First-principles data

| crystal | symmetry | method | DOS within ~0.4 eV of EF [states/eV per atom] |
|---|---|---|---|
| CuGeAsS | R3m, No. 160 | HISS | 0.004 |
| Sc₂TaB₂ | C2/c, No. 15 | HSEsol | 0.506 |